Calculated properties

compound & space group & functional & result \\
\hline
monoclinic Ti3SnO8 & P2/m & r²SCAN & V/N 10.8 Å^3/atom \\
tetragonal LaMgPdSi2 & I-4m2 & r²SCAN+rVV10 & V/N 19.2 Å^3/atom \\
monoclinic La2MoN3 & C2/m & r²SCAN & net magnetic moment μ 0.00 μB/atom \\
orthorhombic thulium manganite & - & r²SCAN & formation energy -3.09 eV per atom \\